r2SCAN+rVV10 gives the (100) facet of tetragonal AgCuGeTe4Zn (I-4) a surface energy per unit area of 0.66 J m⁻². r2SCAN+rVV10 gives the (11-1) facet of monoclinic F3InSn (Cm) a surface energy per unit area of 0.29 J m⁻². r²SCAN gives the (110) surface of BaP8 (P-1) (remark: may be polar) a surface energy per unit area of 0.57 J m⁻². r2SCAN+U gives the (01-1) facet of triclinic O6Ti2Zr (P1) a surface energy per unit area of 1.27 J m⁻².